Computed values

| compound | space group | theory | result |
|---|---|---|---|
| K3Na2LiTeO6 | Cc | r²SCAN | number of electrons in occupied 3p states per K atom 6.0; mean energy of the filled potassium 3p states measured from the valence band edge -12.57 eV; number of electrons in occupied 5s states per Te atom 0.7; mean energy of the filled tellurium 5s states measured from the valence band edge -8.48 eV; number of electrons in occupied 5p states per Te atom 1.3; mean energy of the filled tellurium 5p states measured from the valence band edge -4.42 eV |
| Cs2Rb2RhO4 | C2/m | r²SCAN | convex hull distance ΔE_hull 3 meV atom⁻¹; E_coh per atom 3.46 eV per atom; ρ_calc 4.85 g/cm3 |
| C15H16AgN3O3S | P-1 | r2SCAN+rVV10 | B/G ratio 3.55; longitudinal speed of sound 3.34 km/s; shear-wave speed cs 1.51 km/s; average speed of sound 1.71 km/s; Debye temp. 237 K; κL,min 0.77 W/m-K |
| Ag2WO4 | Pnnm | r²SCAN | hole effective mass along the c axis 6.9 m₀; hole eff. mass (a direction) 8.4 m₀; hole effective mass along the b axis 11 m₀ |
| C12H14N2O7S | P-1 | r2SCAN+rVV10 | calculated electronic band gap 2.5 eV |
| Ca3CuGa3Sn2 | P-62m | r²SCAN | Ca 3d partial density of states at the Fermi level per eV per Ca atom 0.18; Cu 3d partial density of states at the Fermi level per eV per Cu atom 0.068; Ga 4s partial density of states at the Fermi level per eV per Ga atom 0.066; Ga 4p partial density of states at the Fermi level per eV per Ga atom 0.20; Sn 5s partial density of states at the Fermi level per eV per Sn atom 0.020; Sn 5p partial density of states at the Fermi level per eV per Sn atom 0.25 |
| TlHg2UBr6 | Fm-3m | r2SCAN+U | formation energy from the elements -1.0 eV per atom |
| PtGaTaO6 | P42nm | r²SCAN | elastic shear modulus 101 GPa; Young's modulus 265 GPa; transverse contraction ratio 0.32; ρ_calc 9.19 g/cm3; bulk modulus 241 GPa; universal elastic anisotropy (AU) 2.1 |
| BiF3 | P-3c1 | r2SCAN with spin–orbit coupling | VB spin splitting 0.00 meV; valence-band linear Rashba/Dresselhaus spin-splitting coefficient 0.00 eV Å; SOC-induced conduction-band spin splitting 0.00 meV; spin-splitting coefficient α for conduction electrons 0.00 eV Å |
| AlB12C2 | Cm | r²SCAN | electron band mass 0.84 m₀ |
| Rb2RhAgH6 | P-3m1 | r²SCAN | n-type DOS effective mass 1.8 m₀; conduction-band effective DOS at 300 K 6.2e+19 per cm³; gap to the next-higher conduction band 0.52 eV; effective mass of holes 1.8 m₀; effective hole mass for density of states calculations 4.7 m₀; hole effective density of states (Nv) at 300 K 2.6e+20 per cm³ |
| CaZn2TcN4 | Pmn21 | r²SCAN | formation energy from the elements -0.4 eV per atom |